Simulation summary

| Formula | Space group | Functional | Computed E$_{g}$ [eV] |
|---|---|---|---|
| CuTiPSe5 | P-1 | HSE06 | 0.9 |